First-principles data

At the r2SCAN+rVV10 level, the etch step (*O)2SiF2 + HCl(g) + H2O(g) → (*O)SiClF2 + *OH + H2O(g) (HCl breaking the Si-O back bond, with H2O as the proton's relay; once the site has reacted with 1 HF) on amorphous SiO2 surface with an OH density of 4.1 nm⁻² (Si site with initial d(Si–F) = 1.57, 1.58 Å and d(Si–O) = 1.59, 1.61 Å, 1.45 nm² supercell) (remark: a proton is already shared or passed in the adsorbed state; one patch of a glass that a learned potential made; one site of one small amorphous model; the surface is metastable, as it has a lower form) shows a zero-point correction to the co-adsorption energy of both molecules before reaction of 0.14 eV.